ωB97M-V/C-PCM//B3LYP-D4 predicts that the oxidation by aqueous HO2⁻ of the Si-Si bond at a (100)-like SiH(OH)-Si edge site of the H-terminated Si10 cage model of silicon (3 extra explicit H2O, [etchant] = 1 M, multistep oxidation pathway) (remark: this method missed its lab check) has a maximum Gibbs energy rise from the reactants or any minimum to a later transition state at 25 °C of 36.3 kJ/mol and a common logarithm of the transition-state theory (TST) rate per bond per second in 1 molar etchant at 25 °C of 6.4.
ωB97X-D3(BJ) predicts that gaseous BBr3(CO) (name: tribromo(carbonyl)boron) has a zero-point energy of 0.398 eV, a lowest normal-mode frequency (harmonic) of 81 cm^-1 and a largest harmonic wavenumber of 2309 cm^-1.
rev-vdW-DF2 predicts that cyclo[C(CH)CCHCHCH]* → cyclo[C(CH)CCCHCH]* + H* on Si-terminated IrSi(011) (b < a < c) has a C–H distance in the transition state, breaking bond of 1.63 Å, a magnitude of the imaginary frequency at the transition state in the rigid-slab approximation of 1095 cm^-1, a total net Bader charge of the adsorbed species in the TS geometry of -1.41 e and a ZPVE correction to the forward barrier height of -0.20 eV.
ωB97X-D3(BJ) predicts that gaseous Sn(GeH3)Cl3 (name: trichloro(germyl)tin) has a zero-point energy of 0.751 eV, a lowest normal-mode frequency (harmonic) of 51 cm^-1 and a largest harmonic wavenumber of 2227 cm^-1.
r2SCAN+rVV10 gives Br2 adsorbed on Ru(0001), with a full layer of H in fcc hollows (coverage 0.99 per nm², intact) (remark: at best metastable, as a reacted form is lower in r2SCAN+rVV10) a Bader charge on the adsorbate (net, positive for electron loss) of -0.15 e and a ΔΦ of 0.59 eV.
r²SCAN gives an In atom (bonded to 6 O; 3.27 Å from the defect) at interstitial H (charge -1; as H on metal; nearest metals Zn at 1.7 Å, In at 1.9 Å, Ga at 2.4 Å, Zn at 3.2 Å and In at 3.3 Å) in amorphous In-Ga-Zn-O (In:Ga:Zn = 3:1:2) (remark: such values missed their lab check, which had only other elements; a learned potential made the glass; usually not the lowest form at this charge) a ¹¹⁵In C_Q of -286 MHz and an EFG tensor asymmetry of 0.18.
PBE0-D3(BJ)//ωB97X-D3(BJ) predicts that the gas-phase ion-pair formation e⁻ + GeH(SiH3) → Ge(SiH3)⁺ + H⁻ + e⁻ (remark: not checked against measurements) has a thermochemical threshold at 0 K of 9.76 eV.
LAK on r2SCAN geometries predicts that an O atom (bonded to 2 In and 1 Ga; 2.64 Å from the defect) at an O vacancy holding one H (charge +1; as H on metal; the missing O was bonded to 2 Ga and 1 Zn; nearest metals Ga at 1.9 Å, Zn at 1.9 Å, Ga at 2.4 Å, Ga at 2.4 Å and Ga at 3.4 Å) in amorphous In-Ga-Zn-O (In:Ga:Zn = 2:1:1) (remark: such values missed their lab check; a learned potential made the glass) has a ¹⁷O quadrupolar coupling constant C_Q of 2.69 MHz.
LDA gives perovskite SrTiO3 ((001) film clamped to the lattice of SrIrO3, space group Ima2, pseudocubic axes a ≤ b, single domain at 0 K and fixed strain) (remark: the same calculation in r2SCAN+rVV10 missed its lab check; the cell is polar, so this may be a frozen ferroelectric's response; its symmetry isn't settled; omits the quantum motion that keeps real SrTiO3 non-polar) a lower bound on the mean static permittivity of 150, a static relative permittivity along the film normal of 166, a lower bound on the static permittivity along a of 150, a lower bound on the static permittivity along b of 150 and a static k value in the c direction of 166.
harmonic transition-state theory on rev-vdW-DF2 predicts that dissociation of adsorbed CH3C into adsorbed CH2C and an adsorbed H atom on Si-terminated PtSi(011) (axes b < a < c) (remark: this method missed its lab check on barriers; the surface itself rearranges) has a log10 k_fwd (s⁻¹) at 200 °C of 4.4, a log10 k_fwd (s⁻¹) at 300 °C of 5.9, a log10 k_fwd (s⁻¹) at 400 °C of 6.9 and a 300 °C reverse rate constant per site at unit coverages, log10(k/s⁻¹) of 4.6.
DD-r2SCAN predicts that antisite N on the Si sublattice in β-Si3N4 (space group P63/m, hexagonal) (spin state with total moment 0 μB for defect charge -1 and 1 μB for defect charge -2) (remark: such barriers missed their lab check, and real ones can be far lower) has a Marcus barrier for conduction-band electron capture by the -1 charge state of 1.21 eV, a classical h⁺ capture barrier (CCD curve crossing, q_initial = -2) of 1.51 eV and a Marcus hole-capture barrier, q = -2 of 1.00 eV.
r²SCAN predicts that C on O's site in β-Ga2O3 (space group C2/m) (on the O site with 3 Ga neighbours at a mean 1.87 Å, net spin 1 μB at charge +5 and 0 μB at charge +4) (remark: it has rearranged away from the named sites; the same atoms are lower as another defect; an unsure charge correction; one charge would lose its carrier to a band; such values missed their lab check) has an E_rel (q = +4, from the q = +5 geometry) of 2.10 eV.
RPBE predicts that Si-site Sn in C11b MoSi2 (remark: not checked against measurements) has a relaxation volume of 9.9 Å^3, a rate of change of formation energy with (001) in-plane biaxial tensile strain of -173 meV/% and a slope of defect formation energy vs. axial tensile strain, uniaxial stress in the [100] direction of -65 meV/%.
HSE06 ΔSCF on r2SCAN geometries predicts that a Ga atom (with a share of the trapped electrons; neighbours O at 1.88, 1.89 and 1.90 Å; nearest metal Ga at 2.57 Å; 1.6 Å from the defect) at an O vacancy (charge 0; the missing O was bonded to 2 Ga and 2 Zn; nearest metals Ga at 1.5 Å, Ga at 1.6 Å, Zn at 2.5 Å, Zn at 3.3 Å and Zn at 3.6 Å) in amorphous InGaZnO4 of low density (5.24 g/cm³) (remark: not checked against measurements; a learned potential made the glass) has a Ga 2p core-level shift (CLS) from the mean Ga binding energy in the pristine film of -0.38 eV.
ωB97X-D3(BJ) predicts that gaseous SiHMeCl2⁺ (doublet, cation of: dichloro(methyl)silane) has a center–ligand internuclear distance R(Si–H) of 1.468 Å, an interatomic distance d(Si-C) of 2.183 Å, a center–ligand internuclear distance R(Si–Cl) of 1.974 Å, an angle C-Si-Cl of 101 deg, an angle C-Si-H of 97 deg and a Cl–Si–Cl angle of 117 deg.
scalar-relativistic r2SCAN predicts that an isolated system of one neutral lithium atom and one neutral argon atom (stationary Li atom bombarded by Ar at the stated lab energy, classical treatment, repulsive wall only, lowest state found) (remark: not checked against measurements) has a S_n(E = 676 eV) of 287 eV Å², a S_n(E = 2027 eV) of 377 eV Å², a S_n(E = 6756 eV) of 466 eV Å² and a S_n(E = 20269 eV) of 445 eV Å².
r2SCAN+rVV10 predicts that Se-site Br in GeAsSe (space group Pnna, orthorhombic) has a Bader charge of the Br atom in charge state +1 of -0.39 e and a Bader charge of the Br atom in charge state -1 of -0.47 e.
r2SCAN-D4//ωB97X-D3(BJ) predicts that the gas-phase dissociative electron attachment e⁻ + TiCl3(OSiH3) → TiCl3⁻ + SiH3O (remark: not checked against measurements) has a thermochemical threshold at 0 K of 2.99 eV.
HSE06-D3(BJ)//r2SCAN+rVV10 gives the reaction TiCl* + 3 F* → Ti vacancy + TiF3Cl(g) at a top Ti atom (originally bonded to 4 O and 2 F) on fluorinated anatase TiO2 (101) slab with 10.3 F atoms per square nanometre (1.16 nm^2 surface supercell) (remark: not checked against measurements) a desorption energy (E_des) of the etch product of 3.72 eV.
ωB97M-V with measured sublimation enthalpies predicts that the reaction Rh(EtCp)(cod)(g) + 81/4 O2(g) → Rh(s) + 15 CO2(g) + 21/2 H2O(g) (cod: 1,5-cyclooctadiene) (remark: this method missed its lab check) has a heat of reaction at 298 K (ΔH) of -87.37 eV.
r2SCAN+rVV10//rev-vdW-DF2 predicts that the Zr/ZrSi2(021) adatom layer (Si-terminated substrate, axes c < a < b) (cell cross-section 0.92 nm^2) (remark: not checked against measurements; may be too high, as it was run without spin) has an average formation energy per adsorbate at a coverage of 1.1 nm⁻², relative to bulk Zr of -0.54 eV.
a collision-limit estimate on PBE0-D3(BJ) gives the gas-phase reaction PtMe2(cod) → PtMe2 + cod (cod: 1,5-cyclooctadiene) (remark: not checked against measurements) an upper-limit estimate of log10(k_∞ / s⁻¹) at T = 200 °C of -5.6, an upper-limit estimate of log10(k_∞ / s⁻¹) at T = 300 °C of -1.1 and an upper-limit estimate of log10(k_∞ / s⁻¹) at T = 400 °C of 2.0.
r2SCAN+rVV10 predicts that Al substituting for N in free-standing single-layer h-BN (remark: a further charge may be stable) has a q at E_F = E_VBM + E_g/2 of 0.00 e.
HSE06+rVV10 on r2SCAN+rVV10 geometries predicts that single Ga atom on free-standing ML 1T-PtS2 with a top-bottom S vacancy pair at the shortest possible separation (remark: the same calculation in r2SCAN+rVV10 missed its lab check; the empty opening is metastable) has a binding energy at the most stable site, relative to the free atom (positive = bound) of 3.80 eV, an E_TS − E_free atom for penetration through the sheet of -2.53 eV, an energy at the most stable site relative to an adatom on the pristine sheet of -2.07 eV and an energy difference between the penetration transition state and an adatom on the pristine sheet, positive if the transition state is higher of -0.80 eV.
ωB97M-V//ωB97X-D3(BJ) predicts that the gas-phase dissociative electron attachment e⁻ + Al(nPr)Cl → AlCl + nPr⁻ (remark: not checked against measurements) has a thermochemical threshold at 0 K of 1.21 eV.
r²SCAN predicts that an O atom (bonded to 1 Ga and 3 Zn; 2.86 Å from the defect) at an O vacancy (charge 0; the missing O was bonded to 2 In and 2 Zn; nearest metals Zn at 1.7 Å, In at 2.2 Å, In at 2.6 Å, Zn at 3.0 Å and Ga at 3.1 Å) in amorphous In-Ga-Zn-O (In:Ga:Zn = 1:1:2) (remark: such values missed their lab check; a learned potential made the glass) has a ¹⁷O quadrupolar coupling constant C_Q of 2.42 MHz and an EFG tensor asymmetry of 0.76.
HSE06 gives substitutional N at the O site in a-InGaZnO with In:Ga:Zn = 10:1:1 (at the oxygen site with four indium nearest neighbours at 2.09, 2.15, 2.26 and 2.42 Å prior to defect formation) (remark: a learned potential made the glass; not checked against measurements, and a related check on crystals missed; one site in one model) a reaction energy for filling the oxygen vacancy with ½N2 (charge state 0 → -1, Fermi level at the CBM, negative if favorable) of 0.94 eV and a reaction energy for filling the oxygen vacancy with ½N2 (charge state +2 → -1, Fermi level at the CBM, negative if favorable) of 1.15 eV.
HSE06 gives interstitial Hf in diamond cubic Si (charge +2, spin 1, about C3v symmetry, nucleus: Si with 4 Si at 2.33 to 2.52 Å and 1 Hf at 2.52 Å, 2.52 Å from the atom with the most spin, mean of 3 alike) (remark: the ground state is unsure) a ∫(ρ↑ − ρ↓) dV over the atom's Voronoi cell of 0.048 electrons, a local s-channel spin population (PAW-sphere projection) of 0.002 electrons, a p-orbital spin population in the atom's PAW sphere of -0.007 electrons and a d-projected spin magnetization within the atom's PAW sphere of 0.013 electrons.
RPBE//rev-vdW-DF2 predicts that Mo(N(CH3)2)4 adsorbed on Mo(110) precovered with 9.1 C per nm² (cell cross-section 1.75 nm^2) (remark: the same calculation in rev-vdW-DF2 missed its lab check on clean surfaces; the surface itself rearranges; the layer rearranges into a lower form than its reference; it may split as it lands; the layer has a lower arrangement that the search missed; may include a further rebuilding of the surface) has a chemisorption or physisorption energy (negative if bound) of -1.53 eV.
DLPNO-CCSD(T)/CBS//B3LYP-D4 plus ωB97M-V/SMD solvation with no outer waters predicts that the aqueous ligand exchange [CoF(H2O)5]²⁺ + F⁻ → [CoF2(H2O)4]⁺ + H2O (remark: the same calculation in ωB97M-V/SMD missed its lab check; the method's mean absolute error on like measurements is 9.5 log units) has a log K for binding at 25 °C of 20.3.
r2SCAN+rVV10 predicts that a C atom (bonded to 2 N and C; one of 2 alike) of gaseous (N,N'-diisopropylacetamidinato)copper dimer ([Cu(iPr-amd)]2) (free molecule) has a d_C-N of 1.33 Å and a length of the C–C bond of 1.51 Å.
ωB97M-V/C-PCM//B3LYP-D4 gives Si–N bond scission by aqueous HF/H3PO4 in the SiN_x model cluster SiF3-N(SiH3)2 (1 M pre-complexed etchant, +3 explicit H2O, associative route) (remark: this method missed its lab check; the change with temperature is unreliable; ωB97M-V's Si-N barriers are far below those from measured etch rates) a log10 k (Eyring, per bond, k in s⁻¹, 80 °C, 1 M preassociated etchant) of 4.8 and a log10 k (Eyring, per bond, k in s⁻¹, 160 °C, 1 M preassociated etchant) of 4.3.